C12H11CuIN3S2 [P-1] was studied in r2SCAN+rVV10, where its effective mass of electrons at an angle of 16° to the crystallographic a axis equals 5.6 m_e, its electron m* at 24° relative to [111] equals 10 m_e and its electron m* at 15° relative to [01−1] equals 23 m_e.
Within r2SCAN+rVV10, BaTb2Te4 [Pnma] is found to have a me* along b of 0.23 m_e, an electron effective mass me* along the c direction of 0.61 m_e and an electron effective mass along the a axis of 1.0 m_e.
Within r2SCAN+rVV10, BaCdSb [C2/m] is found to have a me* along b of 0.20 m_e, an electron m* at 7° relative to [10−1] of 0.34 m_e and a me* at 22° from the ab-plane normal of 1.6 m_e.
Within DFT (r2SCAN), Li3Zr4F19 [P-1] is found to have an electron effective mass along the a axis of 18 m_e.
Within DFT (r2SCAN), LaIrSe3 [Pnma] is found to have a me* along b of 0.41 m_e, an electron effective mass along the a axis of 0.84 m_e and an electron effective mass me* along the c direction of 1.3 m_e.
Cs3Sc2NpSe6 [C2/m] was studied in r2SCAN+rVV10, where its me* at 5° from the ab-plane normal equals 0.72 m_e and its me* perpendicular to that axis equals 0.53 m_e.
Within r2SCAN+rVV10, Sr2CuO2IBr [I4mm] is found to have a me* (∥ ab) of 0.74 m_e.
Within r2SCAN+rVV10, BaSb2S4 [P21/c] is found to have a me* along b of 0.94 m_e, a me* at 5° from the (100) plane normal of 1.1 m_e and an electron effective mass at 5° from the c axis of 1.6 m_e.
CeMgN2 [Pnma] was studied in DFT (r2SCAN), where its me* along b equals 4.7 m_e and its electron effective mass me* along the c direction equals 35 m_e.
KPmIn2I6 [R3] was studied in r2SCAN+rVV10, where its me* (∥ ab) equals 3.5 m_e and its electron effective mass me* along the c direction equals 1.9 m_e.
Na2TiV2Se6 [P-1] was studied in DFT (r2SCAN), where its electron effective mass at 3° from the c axis equals 2.1 m_e, its me* at 19° from the (100) plane normal equals 3.7 m_e and its electron m* at 21° relative to [1−10] equals 11 m_e.
AlAsSe3 [C2/m] was studied in r2SCAN+rVV10, where its me* along b equals 0.13 m_e, its me* at 7° from the (100) plane normal equals 0.41 m_e and its electron effective mass at 7° from the c axis equals 4.0 m_e.
Within DFT (r2SCAN), CdZn2(PO4)2 [P-1] is found to have an effective mass of electrons at an angle of 17° to the crystallographic a axis of 0.39 m_e, an effective electron mass at 14° to the b* axis of 0.45 m_e and an electron effective mass at 14° from the c axis of 0.52 m_e.
Ba4PtTi3O12 [P3m1] was studied in DFT (r2SCAN), where its me* (∥ ab) equals 2.0 m_e.
Within DFT (r2SCAN), LAO [Imma] is found to have an electron effective mass along the a axis of 0.58 m_e, an electron effective mass me* along the c direction of 0.67 m_e and a me* along b of 0.76 m_e.
Ba2V2OSe2F2 [I4/mmm] was studied in DFT (r2SCAN), where its me* (∥ ab) equals 0.40 m_e and its electron effective mass me* along the c direction equals 1.1 m_e.
Within r2SCAN+rVV10, PSeS3 [P21/c] is found to have an electron effective mass at 3° from the c axis of 0.36 m_e, a me* along b of 1.2 m_e and a me* at 3° from the (100) plane normal of 1.8 m_e.
Within DFT (r2SCAN), La6NiGe2S14 [P3] is found to have a me* (∥ ab) of 14 m_e and an electron effective mass me* along the c direction of 4.5 m_e.
ZnBeS2 [Cm] was studied in DFT (r2SCAN), where its me* at 11° from the ab-plane normal equals 0.34 m_e, its me* along b equals 0.47 m_e and its effective mass of electrons at an angle of 11° to the crystallographic a axis equals 0.50 m_e.
Bi2O2ICl [P4mm] was studied in r2SCAN+rVV10, where its me* (∥ ab) equals 0.29 m_e and its electron effective mass me* along the c direction equals 1.0 m_e.
Within DFT (r2SCAN), RaThN2 [P63/mmc] is found to have a me* (∥ ab) of 0.49 m_e and an electron effective mass me* along the c direction of 0.35 m_e.
C12H12Br2MnN4O2 [C2/c] was studied in r2SCAN+rVV10, where its electron m* at 2° relative to [101] equals 12 m_e, its me* along b equals 14 m_e and its effective mass of electrons at an angle of 20° to the crystallographic a axis equals 19 m_e.
CsCaMnCl5 [C2/c] was studied in r2SCAN+U+rVV10, where its me* at 20° from the (100) plane normal equals 1.0 m_e, its me* along b equals 1.1 m_e and its electron effective mass at 20° from the c axis equals 1.2 m_e.
Within r2SCAN+rVV10, NaMgSb [P4/nmm] is found to have a me* (∥ ab) of 0.43 m_e and an electron effective mass me* along the c direction of 0.49 m_e.